Computed values

* (0001) face of ruthenium with 25% of its hcp hollows filled by oxygen in a 2×2 superstructure, C atom (bonded to 3 H and C) of intact adsorbed BuNH2, coverage = 0.99/nm2: RPBE ΔSCF on r²SCAN+rVV10 geometries (remark: its lab check passed, but had no case like this; the hole is probably overscreened in this small cell) binding energy of the C 1s photoemission line (zero at the Fermi level, calibrated using one measured line) 284.75 eV